Crystal & Case & Method & Remark & Strain energy relative to the stress-free cell [meV per formula unit] & Mean in-plane stress (positive if tensile) [GPa] \\
\hline
layered Ruddlesden-Popper perovskite Ba4Zr3O10 & (001) film, -2% equibiaxial in-plane strain, Cmce phase & DFT-LDA & not checked against measurements; the Ruddlesden-Popper cell can't hold tilts that may lower it & 157.4 & -4.9 \\